{"formula": "TaNb2WS8", "sg": "Pmm2", "xc": "r2SCAN+rVV10", "unit cell dimension a [Å]": 3.292, "unit cell dimension b [Å]": 12.32, "unit-cell edge length c [Å]": 5.721}
{"formula": "Rb₂AgCoCl₆", "sg": "Fm3̄m", "case": "gold substitutional on cobalt, 1 out of 4", "xc": "r2SCAN meta-GGA", "unit cell dimension a [Å]": 10.04, "average of the 6 shortest interatomic distances from the doping site [Å]": 2.493, "relative variation of the volume per atom [%]": 4.362}